Compound & Space group & System & Method & Remark & Result & expt. \\
\hline
GaP (gallium phosphide) & P4$_2$/mnm & - & HSE06 & - & theoretical direct band gap 2.121 eV & GaP (zincblende, F-43m): smallest direct gap 2.78 eV (300 K, at zone centre) \\
Br6 Li2 Na1 P1 & R-3 & - & PBEsol+D3(BJ) & - & m$_h$* (harmonic average over directions) 2.028 m₀ & - \\
ordered La$_3$Zn$_2$Al$_{0.5}$In$_{0.5}$ & I4/mmm & - & r2SCAN & - & density 6.239 g cm⁻³; average nearest-neighbor distance ⟨d$_{NN}$⟩ 3.270 Å; unit cell dimension a 5.317 Å; lattice parameter c 23.29 Å; average distance from the In site to its 8 nearest neighbors 3.376 Å & - \\
Ag1 Co1 Mg2 Zn2 & C2/m & - & PBEsol & - & Debye temperature from elastic constants 371.6 K & - \\
Al1 Hf2 N1 & Immm & - & SevenNet-l3i5 (machine-learned potential) & - & lowest zone-center optical phonon frequency (negative if imaginary) 108.5 cm⁻¹ & - \\
Mg6HgSe3Te4 & R3m & - & r²SCAN+SOC & - & theoretical bandgap 1.00 eV & - \\
B2AsP & P-4m2 & - & PET-OMAD-S (machine-learned potential) & - & bulk elastic modulus 145 GPa & - \\
Li2 Rb1 Sb2 Sc1 & P-3m1 & - & SG4 & without LO-TO splitting & highest phonon wavenumber at q = 0 (without LO–TO splitting) 422 cm⁻¹ & - \\
ordered Zr$_{0.5}$Ti$_{0.5}$CoSi & Imma & - & PBEsol & - & volume per atom 13.9 Å3/atom & - \\
Cd1 Hg1 Se3 Zn1 & Cc & - & PBEsol & doubtful: differences from other cells or methods may come from unequal k-meshes, smearings or other settings & Hill shear modulus 18.29 GPa; Young's modulus E in the Hill approximation 49.43 GPa; maximum zone-centre phonon frequency ω$_{max}$ of the modelled cell 212.0 cm⁻¹ & - \\
tistarite (titanium(III) oxide) & - & - & PBEsol & doubtful & phonon-limited basal-plane resistivity at room temperature 118.4 uOhm cm; e-ph resistivity at room temperature (I ∥ c) 138.1 uOhm cm; dimensionless electron–phonon coupling λ$_{el}$-ph 0.526; electron mean free path (EMFP) at room temperature 4.006 nm & - \\
Hf2 N3 W1 & I4/mmm & - & SevenNet-l3i5 (machine-learned potential) & - & elastic modulus C$_{11}$ 293.0 GPa; elastic modulus C$_{12}$ 247.9 GPa; elastic modulus C$_{13}$ 208.3 GPa; elastic modulus C$_{33}$ 450.6 GPa; elastic modulus C$_{44}$ -13.52 GPa & - \\
CdHfN2 & R-3m & on the lattice of MgHfN2 & HSE06 & without LO-TO splitting & highest phonon wavenumber at q = 0 (without LO–TO splitting) 708 cm⁻¹ & - \\
Li1 O1 Rb1 & F-43m & - & PBEsol & doubtful: the cell is unstable against strain in DFT & elastic modulus C$_{11}$ 72.33 GPa; elastic modulus C$_{12}$ 19.78 GPa; elastic modulus C$_{44}$ -301.4 GPa & - \\
SnSi7 & P-43m & - & PET-MAD-S 1.6 (machine-learned potential) & - & average lattice thermal conductivity at room temperature 43.51 W/m·K; orientation-averaged phonon thermal conductivity at room temperature for isotopically pure material 48.13 W/m·K & - \\
ordered Hf$_{0.5}$Zr$_{0.5}$WSi$_2$ & Pm & - & r²SCAN+SOC & - & D(E) averaged from about 0.2 eV below to about 0.2 eV above E$_F$ 0.228 states/eV per atom & - \\
Cd1 Cu2 Ge1 Te4 & I-42m & - & PET-OMAD-S (machine-learned potential) & - & bulk elastic modulus 51 GPa & - \\
Ag2AlGaSSe3 & P1 & - & r²SCAN+D3(BJ)-ATM+SOC & - & heat of formation -0.67 eV atom⁻¹ & - \\
Al1 Mo4 Nb1 & P-3m1 & - & r2SCAN & - & volume per atom 15.9 Å3/atom & - \\
ordered Sn$_{0.5}$Ge$_{0.5}$ & P-6m2 & - & TPSS & - & D(E) averaged from about 0.4 eV below to about 0.4 eV above E$_F$ 0.092 states/eV per atom & - \\
ZnO (zinc oxide) & P6$_3$mc & (11-20) biaxial strain, ε = -0.5% & PET-MAD-S 1.6 (machine-learned potential) & - & volume per atom 11.7 Å3/atom & - \\
Al5 Ti3 & Fmm2 & - & r2SCAN & - & theoretical bandgap 0.00 eV & - \\
Nb2 Ta2 V1 & C2/m & - & PET-OMAD-S (machine-learned potential) & without LO-TO splitting & highest phonon wavenumber at q = 0 (without LO–TO splitting) 194 cm⁻¹ & - \\
Heusler ZrRu$_2$Sn & - & (001) biaxial strain, ε = -1% & MACE-MPA-0 (machine-learned potential) & - & volume per atom 16.6 Å3/atom & - \\